Crystal & Space group & Case & Theory & Remark & Result \\
\hline
unsupported 2-cation-layer ZrO2 (-111) slab cleaved from the monoclinic P21/c phase & - & after adsorption of 4 H2O per 44 Å² on each of the two surfaces & r2SCAN+rVV10 & not checked against measurements & effective coordination number (ECoN) of cation layer 1, counted from the surface (average of the two surfaces) 6.7 \\
Ta2N & P-31m & F migration by the interstitial mechanism, in the slowest direction, along [001] & r2SCAN + harmonic transition-state theory & not checked against measurements; most of the impurity would be trapped at vacancies, so a measured diffusivity would be lower; reaching this path from the most stable site may cost more & log10 diffusivity (m²/s, T = 100 °C) -22.8; log10 diffusivity (m²/s, T = 400 °C) -15.4; log10 diffusivity (m²/s, T = 800 °C) -12.0; activation energy for diffusion from the Arrhenius slope at 400 °C 1.23 eV; log10 D0 (D0 in m²/s, T = 400 °C) -6.2 \\
cubic Y2O3 & Ia-3 & Se on O's site & r2SCAN & this charge state isn't settled & net atomic charge of Se from Bader analysis, defect charge state -1 -1.30 e \\
gaseous GeS & - & name: germanium monosulfide & ωB97X-D3(BJ) & - & zero point energy (ZPE) 0.039 eV; harmonic frequency ωe 624 cm^-1 \\
the reaction MoH2Cp2(g) + 10 H2O(g) → Mo(s) + 10 CO(g) + 16 H2(g) & - & - & r2SCAN+rVV10//rev-vdW-DF2 & this method missed its lab check, putting depositions too far uphill & ΔE_rxn (electronic) 17.53 eV; reaction free energy at 200 °C with each gas at 1 bar 4.79 eV; reaction free energy at 300 °C with each gas at 1 bar 2.81 eV; reaction free energy at 400 °C with each gas at 1 bar 0.79 eV \\
polar Pca2₁ ZrO2 with cation-site Gd and anion-site F fractions of 3.12% and 1.56% respectively & - & at zero stress, single quasirandom Zr31GdO63F supercell without domain walls, tensor axes: 1 long axis, 3 along P (P = 0 in fluorite) & r2SCAN & not checked against measurements & piezoelectric stress coefficient e33 -1.47 C m⁻²; piezoelectric stress coefficient e31 -1.91 C m⁻²; piezoelectric stress coefficient e32 -1.87 C m⁻²; piezoelectric stress coefficient e15 -0.30 C m⁻²; piezoelectric stress coefficient e24 0.73 C m⁻² \\
amorphous AlOF model & - & reaction Al* + 3 F* + 3 HCl(g) → Al vacancy + AlCl3(g) + 3 HF(g) at a top Al atom (originally bonded to 4 F and 2 O), reconstructed surface, 1.39 nm² cell & ωB97M-V//r2SCAN+rVV10 & r2SCAN+rVV10 missed its lab check on which materials etch; one site of one small amorphous model & total reaction energy per atom removed 6.05 eV \\
amorphous indium gallium zinc oxide with an atomic ratio of In:Ga:Zn = 4:2:3 & - & Zn atom (bonded to 3 O at 1.89 to 1.98 Å), sample 3, generated by quenching, no defect introduced & HSE06 on r2SCAN geometries & such values missed their lab check; a learned potential made the glass & zinc-67 quadrupolar coupling C_Q 48.5 MHz \\
polar Pca2₁ phase of HfO2 with 6.25 cat.% Sc and 6.25 cat.% Ta & - & no applied stress, one SQS realization with cell contents Hf28Sc2Ta2O64 & HSE06 & not checked against measurements & tr(ε∞)/3 4.46 \\
tetragonal (P42/nmc) Hf0.5Zr0.5O2 with Y on 6.25% of the cation sites and compensating vacancies on 1.56% of the O sites & - & clamped to the polar phase's (111) plane at 0% biaxial strain, in its own lowest orientation, one quasi-random Hf15Zr15Y2O63 cell & r2SCAN & not checked against measurements & tr(ε∞)/3 4.83 \\
amorphous indium gallium zinc oxide with an atomic ratio of In:Ga:Zn = 1:1:2 & - & H atom (neighbours In at 1.82 Å (which has 4 O), In at 1.87 Å (5 O), Zn at 2.20 Å (4 O); nearest O at 2.36 and 2.46 Å) at interstitial H (charge -1; as H on metal; nearest metals In at 1.8 Å, In at 1.9 Å, Zn at 2.2 Å, Zn at 2.9 Å and Zn at 3.2 Å) & HSE06 on r2SCAN geometries & such values missed their lab check, which had only other elements; a learned potential made the glass; usually not the lowest form at this charge; includes a lasting rearrangement of the glass & ²H quadrupole coupling C_Q (eQV_zz/h) 0.072 MHz; quadrupole asymmetry parameter η 0.37 \\
bare, unpassivated amorphous InGaZnO4 & - & C atom (bonded to 3 H and O) of intact adsorbed MeOH, θ = 0.86 nm⁻² & r2SCAN ΔSCF on r2SCAN+rVV10 geometries & not checked against measurements; one small patch, and a learned potential made the glass & C 1s ΔBE vs. C bonded to 3 H and O in MeOH gas 0.19 eV; initial-state part of the C 1s shift (relative to C bonded to 3 H and O in gaseous MeOH) 1.47 eV; final-state (screening) part of the C 1s shift (relative to C bonded to 3 H and O in gaseous MeOH) -1.28 eV \\